With HSE12, we obtain for the (100) surface of Pd3Au3Cu2 (Immm) (7.8 Å film) a calculated band gap of 0.00 eV.
Calculations on the CoNi$_3$Al$_3$ (1 1 0) surface (Imm2, orthorhombic) (film thickness 10.5 Å) with r²SCAN yield a calculated band gap of 0.00 eV.
Calculations on the La$_3$Ru$_2$Cu$_4$ (0 1 0) surface (C2/m, monoclinic) (film thickness 8.4 Å) with HSE yield a calculated band gap of 0.00 eV.
With GGA-PBEsol, we obtain for ScGe$_3$ (Cmcm, orthorhombic) a calculated band gap of 0.00 eV.
Calculations on Sr$_3$Hg$_2$Ge$_2$ (Immm, orthorhombic) with HSE yield a calculated band gap of 0.00 eV.
Calculations on NbTi$_2$SiC$_4$ (Pm, monoclinic) with optB88-vdW yield a calculated band gap of 0.00 eV.
Calculations on In2S (P21/m) with HSE yield a calculated band gap of 0.00 eV.
Calculations on a (10$\bar{1}$0) slab of MgPd$_3$Cu$_2$ (slab thickness ca. 7 Å, Miller indices {211} referred to the underlying cubic lattice) with HSE yield a calculated band gap of 0.00 eV.
Calculations on the (001) surface of AgS2 (Pa-3) (12.2 Å film) with GGA-PBEsol yield a calculated band gap of 0.00 eV.
Calculations on the (11-20) surface of TaCrAlC (P-6m2) (7.4 Å film) with HSE12s yield a calculated band gap of 0.00 eV.
With r²SCAN, we obtain for the PdIrTe$_3$ (0 1 0) surface (Cmc2$_1$, orthorhombic) (film thickness 10.4 Å) a calculated band gap of 0.00 eV.
With GAM, we obtain for the RbMnVBr$_6$ (11$\bar{2}$0) surface (P312, trigonal) (film thickness 13.3 Å) a calculated band gap of 0.00 eV.